crystal, space group, system, theory, closest S···S contact [angstrom], shortest S–Ti distance [angstrom], shortest S–Si distance [angstrom], closest Ti···Ti contact [angstrom], shortest Ti–Si distance [angstrom], closest Si···Si contact [angstrom]
Si2 Ti1, "Fddd, orthorhombic", "sulfur atoms randomly occupying silicon lattice sites, 6.2 per 100 lattice sites, or 9% of the Si sites", GGA-PBEsol, 2.71, 2.42, 2.43, 2.98, 2.47, 2.39